## UFe2Ge2 (I4/mmm), +2% uniaxial strain along [001]
DFT-LDA results
net magnetic moment μ: 0.14 μB/atom

## AgFe<sub>2</sub>GaTe<sub>4</sub> (P1, No. 1)
HSE06 hybrid DFT results
remark: not the ground state
net magnetic moment μ: 1.00 μB/atom

## GdMnSi (P4/nmm, No. 129), under biaxial strain of +1% in the (100) plane, other dimensions fixed
r2SCAN meta-GGA results
net magnetic moment μ: 3.22 μB/atom
experiment: unstrained GdMnSi (PbFCl type, P4/nmm): saturation moment per atom 1.7 μB (77 K, magnetisation)

## MoSn<sub>2</sub>S<sub>4</sub>Se<sub>2</sub> (C2/m, No. 12)
rev-vdW-DF2 results
net magnetic moment μ: 0.10 μB/atom

## Ti<sub>2</sub>FeIr (P4/mmm, No. 123)
mBEEF results
net magnetic moment μ: 0.19 μB/atom

## VOI (P2/c, No. 13)
PBEsol+SOC results
net magnetic moment μ: 0.00 μB/atom

## VRe<sub>2</sub> (Fd-3m, No. 227)
SCAN+rVV10 results
net magnetic moment μ: 0.51 μB/atom

## PuAl<sub>3</sub> (R-3m, No. 166)
DFT (PBEsol) results
remark: not the ground state
net magnetic moment μ: 1.35 μB/atom

## ordered CrSeCl<sub>0.5</sub>I<sub>0.5</sub> (Pmm2, No. 25), under biaxial strain of +3% in the (001) plane, other dimensions fixed
r²SCAN+SOC results
net magnetic moment μ: 1.00 μB/atom

## Rb2NaSmCl6 (Fm-3m), on the lattice of Cs2NaSmCl6
PBEsol+SOC results
net magnetic moment μ: 0.50 μB/atom

## manganese triiodide (P6<sub>3</sub>/mcm, No. 193)
SCAN results
net magnetic moment μ: 1.00 μB/atom

## TlMnBr<sub>3</sub> (Pm-3m, No. 221), in the TlMnCl<sub>3</sub> lattice
EV93 results
net magnetic moment μ: 0.00 μB/atom

## Fe<sub>2</sub>Pt (P-3m1, No. 164)
HSE12 results
net magnetic moment μ: 2.38 μB/atom

## beta-chromium(III) phosphate (Cmcm, No. 63), antiferromagnetic order between adjacent (001) planes
WC results
net magnetic moment μ: 0.00 μB/atom

## VFe<sub>3</sub> (Pm-3n, No. 223)
WC results
remark: doubtful
net magnetic moment μ: 1.31 μB/atom

## Ca<sub>3</sub>Fe<sub>2</sub>O<sub>4</sub>Cl<sub>2</sub> (I4/mmm, No. 139), in the Sr<sub>3</sub>Fe<sub>2</sub>O<sub>4</sub>Cl<sub>2</sub> lattice
DFT (PBEsol) results
net magnetic moment μ: 0.59 μB/atom